When the gas-phase dissociative ionization e⁻ + HfCp2Cl2 → HfCpCl2 + Cp⁺ + 2 e⁻ is calculated with ωB97M-V//ωB97X-D3(BJ) (remark: not checked against measurements), the thermodynamic threshold energy at 0 K is 12.33 eV.

We ran optB88-vdW//rev-vdW-DF2 on MoO2(NH)Br2* dissociation to MoO2Br2* + NH* on β-Mo2N(001) (Mo/N termination) (remark: this method puts whole depositions too far uphill) and found that its ΔE_rxn (species adsorbed separately) is -1.34 eV.

When gaseous RhCl(NH2)⁺ (triplet, cation of: amidochlororhodium) is calculated with ωB97M-V//ωB97X-D3(BJ), the electronic energy difference E(quintet) − E(triplet) is 0.46 eV.

We ran B2GP-PLYP-D3(BJ)//ωB97X-D3(BJ) on the gas-phase dissociative ionization e⁻ + AlH(NEtMe2) → Al(NEtMe2)⁺ + H + 2 e⁻ (remark: not checked against measurements) and found that its thermodynamic threshold energy at 0 K is 7.52 eV.

We ran HSE06 on r2SCAN geometries on an O atom (bonded to 1 In, 1 Ga and 1 Zn; 3.58 Å from the defect) at an O vacancy (charge 0; the missing O was bonded to 2 In and 2 Zn; nearest metals In at 1.7 Å, In at 2.2 Å, Zn at 2.2 Å, Zn at 2.6 Å and In at 3.4 Å) in amorphous In-Ga-Zn oxide (In:Ga:Zn = 4:2:3) (remark: such values missed their lab check; a learned potential made the glass) and found that its ¹⁷O NMR quadrupolar coupling parameter C_Q is 5.24 MHz.

We ran PW6B95-D3(BJ)//ωB97X-D3(BJ) on the gas-phase ligand exchange Ir(Me-amd)(CO)2 + BH3 → IrH(CO)2 + BH2N(C(CH3)(NCH3))(CH3) (Me-amd: N,N'-dimethylacetamidinate) (remark: not checked against measurements) and found that its TS enthalpy at 298 K relative to separated reactants (singlet pathway, step 2 of 2) is -154.6 kJ mol⁻¹.

We ran r2SCAN+rVV10//rev-vdW-DF2 on the decomposition of SiBr2N(CH3)2* to N(CH3)2* + SiBr2* on the Si-terminated (10-11) facet of hexagonal-phase MoSi2 (remark: not checked against measurements) and found that its ΔE_rxn (species adsorbed separately) is -0.29 eV.

When the dissociation of aqueous [Zn(H2O)6]²⁺ into [Zn(OH)(H2O)5]⁺ and H⁺ is calculated with LC-ωPBE-D3(BJ)/SMD//B3LYP-D4 with no outer waters and a literature proton hydration energy (remark: the same calculation in ωB97M-V/SMD missed its lab check; the method's mean absolute error on like measurements is 4.1 log units), the pKa (25 °C) is 10.7.